First-principles data

crystal  case  theory  shortest interfacial O–Ru bond, adsorbate O to surface Ru [Å]  C–H bond length in the adsorbate [Å]  C–O bond length in the adsorbate [Å]  O–H bond length in the adsorbate [Å]
adsorbed CH3OH on Ru(10-15) (cyclopentadienyl precoverage 1.8 nm⁻²)  in-plane cell area 1.69 nm²  rev-vdW-DF2  2.28  1.10  1.45  1.00